Calculated properties

When the initial uptake of tetrakis(tert-butoxo)hafnium after the inhibitor pyridine (100 Pa; a layer with a one-molecule gap in each cell wherever it stays) on bare Cu(111) vs. amorphous Si₃N₄ (4.3 nm⁻² NH₂, 4.3 nm⁻² NH) (precursor partial pressure 10 Pa) is calculated with transition-state theory on rev-vdW-DF2//r2SCAN+rVV10 (no better than guessing on published processes) (remark: this method missed its lab check on sticking probabilities; first steps on ideal surfaces, not a film's selectivity; one patch of a glass that a learned potential made; the slab has a lower form; this approach missed its lab check on selectivity; uptake on Cu(111) is rough), the decadic logarithm of the uptake rate ratio r(Cu(111))/r(Si₃N₄) at 150 °C is -2.0.